{"formula": "monoclinic Sb₂O₃", "sg": "No. 4", "xc": "the Bethe-Salpeter equation (on r2SCAN's bands)", "lowest singlet exciton binding energy from the Bethe–Salpeter equation [eV]": 0.345, "E(first bright exciton) − E(S1) [meV]": 0.000, "total oscillator strength per unit volume of the lowest-energy bright exciton [per nm³]": 0.79, "first bright exciton's oscillator strength in its most strongly absorbed polarisation [per nm³]": 2.4, "ΔEST [meV]": 314.8}
{"formula": "Na3VO4", "sg": "P21", "xc": "r2SCAN", "optical permittivity ε_opt": 2.70, "min. optical phonon freq. [cm-1]": 79, "highest Γ-point phonon frequency including LO–TO splitting [cm-1]": 938, "1/ε∞ − 1/ε_0": 0.224}
{"formula": "orthorhombic CsRbBr₅Cl", "sg": "No. 31", "xc": "r2SCAN+rVV10", "calculated minimum direct energy gap [eV]": 2.59}
{"formula": "hexagonal LaGaAl intermetallic", "sg": "No. 187", "xc": "LDA", "net magnetization [μ_B/atom]": 0.0}